Calculated properties

Compound, Symmetry, Case, Functional, Remark, Result
YScAl₂N₄, "P2/m, monoclinic", biaxially strained by +3.6% in the (001) plane, GW (G0W0 from r2SCAN), doubtful: the result may have an error that comes from the set-up or the analysis, calculated band gap 1.61 eV
MnFePtAl, "F-43m, cubic", -, DFT (PBEsol), -, B0 213 GPa
Y₄AsS₃, "I4/mmm, tetragonal", -, DFT (r2SCAN), -, bulk resistivity at room temperature 21.7 μΩ·cm
In2Al2PSb3, R3m, -, AM05, -, heat of formation -0.10 eV per atom
GeSi₂C₃, "P3m1, trigonal", -, DFT (PBEsol), without LO-TO splitting, highest optical phonon frequency at Γ 903 cm-1
KAlSi, "P-6m2, hexagonal", -, DFT (PBEsol), -, Voigt–Reuss–Hill shear modulus 23.27 GPa; isotropic Young's modulus in the Voigt–Reuss–Hill (VRH) scheme 56.95 GPa; C11 112.8 GPa; C12 35.83 GPa; C13 4.05 GPa
ZnTiGa₂, "P4/mmm, tetragonal", -, DFT (PBEsol), -, lowest optical phonon frequency at Γ (imaginary shown as negative) 152.3 cm-1
SnSi₆C, "Cm, monoclinic", -, DFT (r2SCAN), -, mean atomic volume 18.5 Å³ per atom
Ga₇P₂Bi₂Sb₃, "R3m, rhombohedral", -, DFT (r2SCAN), -, mean atomic volume 27.1 Å³ per atom
AlSbO₃, "R3m, rhombohedral", -, DFT (r2SCAN), doubtful: two programs disagree under PBEsol, orientation-averaged phonon thermal conductivity at 300 K 12.70 W/m-K; κ_lat ⊥ c at 300 K 13.00 W/m-K; c-axis lattice thermal conductivity at 300 K 12.08 W/m-K; direction-averaged lattice contribution to the thermal conductivity at 300 K with every element isotopically pure 12.76 W/m-K
MgFeNi2C, P4/mmm, "-1.5% uniaxial strain along [100], other dimensions held", DFT (PBEsol), -, ⟨dNN⟩ 2.017 angstrom; minimum first-shell distance around Mg 2.627 angstrom; longest center-to-vertex distance in the Mg coordination polyhedron 2.655 angstrom
GaVO₄, "Cmcm, orthorhombic", -, hybrid DFT (HSE06), -, polycrystalline transverse sound velocity 3.785 km s⁻¹; θD from elastic constants 554.7 K